DFT results

SrPd2Al2 (P4/nmm)
functional: r2SCAN
spectral width of the indefinite-permittivity range: 0.00 eV
mean imaginary part of the interband dielectric function from 800 to 2500 nm: 44

CaPd8Pt4 (I4/mmm, no. 139)
functional: r2SCAN
spectral width of the indefinite-permittivity range: 0.00 eV
mean imaginary part of the interband dielectric function from 800 to 2500 nm: 59

Mg3Rh2CuIn3 (P-62m, no. 189)
functional: r2SCAN
spectral width of the indefinite-permittivity range: 0.00 eV
mean imaginary part of the interband dielectric function from 800 to 2500 nm: 49

V4MoMn (P4/mmm)
functional: r2SCAN
spectral width of the indefinite-permittivity range: 0.00 eV
mean imaginary part of the interband dielectric function from 800 to 2500 nm: 50

Pt2Ag3Au3 (Immm, no. 71)
functional: r2SCAN
spectral width of the indefinite-permittivity range: 0.00 eV
mean imaginary part of the interband dielectric function from 800 to 2500 nm: 29

LaRh2GeP (P4/nmm, no. 129)
functional: r2SCAN
spectral width of the indefinite-permittivity range: 0.00 eV
mean imaginary part of the interband dielectric function from 800 to 2500 nm: 34

ScGaGe (Cmmm)
functional: r2SCAN
spectral width of the indefinite-permittivity range: 0.00 eV
mean imaginary part of the interband dielectric function from 800 to 2500 nm: 48

YCuZn (Pnma, no. 62)
functional: r2SCAN
spectral width of the indefinite-permittivity range: 0.00 eV
mean imaginary part of the interband dielectric function from 800 to 2500 nm: 46

EuAg2 (Imma)
functional: r2SCAN
spectral width of the indefinite-permittivity range: 0.00 eV
mean imaginary part of the interband dielectric function from 800 to 2500 nm: 34

Sr3Pt4As4 (Immm, no. 71)
functional: r2SCAN
spectral width of the indefinite-permittivity range: 0.00 eV
mean imaginary part of the interband dielectric function from 800 to 2500 nm: 25

W3Ni2Ir2 (Cmmm)
functional: r2SCAN
spectral width of the indefinite-permittivity range: 0.00 eV
mean imaginary part of the interband dielectric function from 800 to 2500 nm: 49

SrIr2Si2 (P4/nmm, no. 129)
functional: r2SCAN
spectral width of the indefinite-permittivity range: 0.00 eV
mean imaginary part of the interband dielectric function from 800 to 2500 nm: 37